Computed values

bare rutile TiO2(110), reaction Ti(OiPr)4* + 4 H* (on O) → Ti vacancy holding 4 H + Ti(OiPr)4(g) at a top Ti atom (originally bonded to 5 O), 1.15 nm² cell
functional: rev-vdW-DF2//r2SCAN+rVV10
remark: not checked against measurements; a state may be metastable; crowded by its periodic images; sensitive to the slab's thickness
desorption energy of the etch product: 2.07 eV

initially bare GaN(10-10), after replacing 2 N by 3 O at 6.1 places per nm², 0.99 nm² supercell
functional: r2SCAN+rVV10
mean Bader charge before the modification (surface Ga bonded to 1 O of the added atoms): 1.64 e
mean Bader charge after the modification (surface Ga bonded to 1 O of the added atoms): 1.74 e
mean length of the intact back bonds to N before the modification (surface Ga bonded to 1 O of the added atoms): 1.931 Å
mean length of the intact back bonds to N after the modification (surface Ga bonded to 1 O of the added atoms): 1.941 Å

the reaction Al(N(CH3)2)3* → Al(N(CH3)2)2* + N(CH3)2* on Al/Sc-terminated Al3Sc(111) precovered with 6.9 Cl per nm², 2.03 nm² cell
functional: r2SCAN+rVV10//rev-vdW-DF2
remark: the same calculation in rev-vdW-DF2 missed its lab check on clean surfaces' barriers; the layer rearranges into a higher form than its reference, and a lower one may exist
activation barrier from the adsorbed reactant: 0.54 eV

a Si dangling bond (backed by two C and one N) with P in place of the Si near the interface of nitrided SiO2 on 4H-SiC(11-20), 0.7 Å into the 4H-SiC from interface 1
functional: HSE06 hybrid DFT
remark: one site in one model; not checked against measurements
passivation reaction energy (negative if exothermic) exchanging atoms with black P and Si (Fermi level at mid-gap of 4H-SiC): -0.05 eV

amorphous InGaZnO_x (In/Ga/Zn molar ratio 1/4/1), O atom (neighbours Ga at 1.91 Å (which has 3 O), In at 2.10 Å (5 O), In at 2.14 Å (6 O); 2.6 Å from the defect) at an O vacancy with one H 2.2 Å away (charge 0; as H on metal; the missing O was bonded to 3 Ga; the metals nearest to the vacant site are Ga at 1.6 Å, Ga at 1.7 Å, Ga at 2.4 Å, Ga at 3.7 Å and Ga at 3.7 Å)
functional: LAK on r2SCAN geometries
remark: a learned potential made the glass; this form is never the stable one in HSE06
net s spin on the atom (in its PAW sphere): 0.000 electrons
net p spin on the atom (in its PAW sphere): 0.018 electrons

amorphous In-Ga oxide (In:Ga = 2:1), O atom (bonded to 2 In and 1 Ga; 3.95 Å from the defect) at an O vacancy holding two H (charge 0; as two H on metals; the missing O was bonded to 1 In and 2 Ga; nearest metals Ga at 2.0 Å, Ga at 2.1 Å, In at 2.4 Å, In at 2.9 Å and Ga at 3.6 Å)
functional: r2SCAN meta-GGA
remark: such values missed their lab check; a learned potential made the glass
quadrupole coupling C_Q of ¹⁷O: 5.07 MHz
field-gradient asymmetry η: 0.45

cubic diamond (carbon), Al–O defect pair (Al(C)–O(C)), charge -2, spin 1/2, about C1 symmetry, nucleus: C with 4 C at 1.53 to 1.55 Å, 2.31 Å from the atom with the most spin
functional: PBEsol on HSE06 geometries
isotropic ¹³C hyperfine coupling a: 51.4 MHz
axial ¹³C hyperfine coupling b (A∥ = a + 2b): 4.20 MHz
net spin on the atom (in its Voronoi cell): 0.042 electrons

diamond-cubic Ge (Fd-3m), C on Ge's site next to S on Ge's site, net spin 1 μB at charge +1 and 0 μB at charge 0
functional: HISS
remark: from an extrapolated curve; such barriers missed their lab check, and real ones can be far lower
classical capture barrier from the configuration-coordinate curves (hole capture at charge 0): 0.28 eV

the reaction CH3CCHCCH2* → CH2CCHCCH2* + H* on Al/Cu-terminated η2-CuAl(001) (axes b < c < a)
functional: optB88-vdW//rev-vdW-DF2
remark: the same calculation in rev-vdW-DF2 missed its lab check
activation barrier from the adsorbed reactant: 1.20 eV

OH-terminated α-cristobalite SiO2(101) bearing 4.9 single Si–OH groups per square nanometer, surface O atom (bonded to Si, and to Si of the adsorbate; 0.1 Å above the adsorbate-free surface's top heavy atom) beside the adsorbed product of the step O-SiMe2(NMe2)* + O3 → O-SiMe(NMe2)(OOOMe)* (earlier: SiMe2(NMe2)2 binds at O-H and loses NMe2 as HNMe2), adsorbed at a surface density of 0.61 × 10¹⁴ per cm²
functional: r2SCAN ΔSCF on r2SCAN+rVV10 geometries
remark: its lab check passed, but had no case like this; the product may have lower forms
core-level O 1s binding energy (from the vacuum level of the adsorbate-free surface, calibrated to one measured line): 537.76 eV
core-level O 1s binding-energy shift (relative to the substrate's own line): -0.21 eV
initial-state part of the O 1s shift (relative to the substrate's own line): -0.14 eV
final-state (screening) part of the O 1s shift (relative to the substrate's own line): -0.07 eV

wurtzite ZnO with Sc on 12.5% of the cation sites and compensating vacancies on 6.25% of the cation sites, stress-free, one quasi-random Zn39Sc6O48 cell, uniform polarization reversal through the layered hexagonal structure
functional: HSE06 on r2SCAN+rVV10 geometries
calculated band gap (at the transition state): 3.1 eV

pristine RuAl(110), C atom (bonded to H and 2 C) of intact adsorbed NiCp2, adsorbed at a surface density of 1.00 × 10¹⁴ per cm²
functional: RPBE ΔSCF on r2SCAN+rVV10 geometries
remark: not checked against measurements; partly dissociated, with a bond stretched by over 18%
core-level C 1s binding-energy shift (relative to C bonded to 4 H in gaseous CH4, after adding the adsorbate-free surface's work function): -2.73 eV